rev-vdW-DF2 predicts that solid In2(C4H10N2O2)(Me)4 (C4H10N2O2 has SMILES CN([O-])CCN(C)[O-]) (molecular crystal, space group Pbcn, 4 formula units per primitive cell, hypothetical packing copied from the Ga analogue) (remark: the real compound may be bridged, and far less volatile) has a mass density of 1.940 g/cm^3, a smallest of the lattice parameters a, b and c of 7.681 Å, an intermediate unit cell dimension of 11.010 Å and a maximum lattice parameter, max(a, b, c) of 16.519 Å.
LAK on r²SCAN geometries gives an O atom (bonded to 2 In, 1 Ga and 1 Zn; 2.65 Å from the defect) at an O vacancy holding one H (charge -1; as H on metal; the missing O was bonded to 1 In, 1 Ga and 2 Zn; nearest metals Zn at 1.7 Å, Ga at 2.0 Å, Zn at 2.3 Å, In at 2.5 Å and Zn at 3.2 Å) in amorphous InGaZnO4 of low density (4.75 g/cm³) (remark: such values missed their lab check; a learned potential made the glass; it may ionize in a larger cell; metals trap two of the electrons, and in HSE06 such forms are almost never as stable as charge +1) a ¹⁷O quadrupolar coupling constant C_Q of 2.43 MHz.
transition-state theory on ωB97M-V//r²SCAN+rVV10 gives the reaction C3H9OSi* + H* → C3H10OSi at a full inhibitor layer of hexamethyldisilazane (bound by SiMe3(NHSiMe3) + H* → SiC3H9* + SiC3H11N; 2.7 per nm²) on amorphous Al2O3 with 7.2 OH/nm² (1.11 nm² of surface per supercell) (remark: r2SCAN+rVV10 missed its lab check on layers' densities and losses; one patch of a glass that a learned potential made; the slab has a lower form) a log10 of the net rate per site in s⁻¹ at 150 °C, for this reaction in the absence of competing ones of 2.4, a log10 of the net rate per site in s⁻¹ at 250 °C, for this reaction in the absence of competing ones of 5.5, a log10 of the net rate per site in s⁻¹ at 350 °C, for this reaction in the absence of competing ones of 7.6 and a log10 of the net rate per site in s⁻¹ at 450 °C, for this reaction in the absence of competing ones of 9.1.
harmonic transition-state theory on RPBE//rev-vdW-DF2 gives breakdown of SiHCH2CHCH2 already adsorbed on Co/Si-terminated CoSi(100) into CH2CHCH2* and SiH* a log10(k_1/s⁻¹), forward step, T = 200 °C of 0.9, a log10(k_1/s⁻¹), forward step, T = 300 °C of 3.0, a log10(k_1/s⁻¹), forward step, T = 400 °C of 4.5 and a log₁₀(k_−1/s⁻¹), reverse step, per site with θ = 1 for each reacting adsorbate, T = 300 °C of 5.0.